{"formula": "single-silanol-terminated (101) surface of α-cristobalite SiO₂ with a hydroxyl density of 4.9 nm⁻²", "case": "etch step (*O)TiF3 + HF(g) → *OH + TiF4(g) (HF breaking the last Ti-O back bond; once the site has reacted with 2 HF; Ti in place of the reacting Si atom; the site also has a dative bond to *OH), cell area 1.63 nm²", "xc": "rev-vdW-DF2//r2SCAN+rVV10", "remark": "r2SCAN+rVV10 missed its lab check on barriers; a higher saddle may lie on the way", "ΔE‡ relative to the adsorbed reactants [eV]": 0.89, "ΔETS vs. isolated reactants [eV]": 0.38, "transition-state energy relative to the adsorbed products [eV]": 0.54}
{"formula": "Mo(110)/a-Al₂O₃/Mo(110) stack with 6.2 extra O atoms per nm²", "case": "added Si atom (bonded to 4 O at 1.60 to 1.64 Å; 2.9 Å into the amorphous Al2O3 from the electrode's outer plane) at Si on Al's site (2.9 Å into the amorphous Al2O3 from the electrode's outer plane) in a stack", "xc": "r2SCAN ΔSCF", "remark": "atoms' shifts narrowly missed their lab check; one small model of the interface; the stack has a lower, rebuilt form; includes a wider rearrangement of the stack; the oxide's binding energies are probably too high", "Si 2p BE (vs. EF, calibrated to one measured line) [eV]": 103.70}
{"formula": "C₆H₇O₇⁻(aq)", "case": "singlet, protonated at alcohol O and carboxyl O ×2; ligand, in any protonation state: citrate", "xc": "B3LYP-D4/C-PCM with no outer waters", "O–H bond length of the H with the most positive partial charge [Å]": 0.977, "zero-point energy correction [kJ/mol]": 366.3}
{"formula": "OH-terminated a-Al₂O₃ (rearranged) after substitution of Br for 1.8 OH per nm²", "case": "reaction OH(surface) + 1/2 Br2(g) → Br(surface) + 1/2 O2(g) + 1/2 H2(g), 1.11 nm² supercell", "xc": "HSE06//r2SCAN+rVV10", "remark": "not checked against measurements; a rebuilt layer, which a real surface needn't reach; one patch of a glass that a learned potential made", "mean reaction energy between zero coverage and this coverage [eV]": 1.74}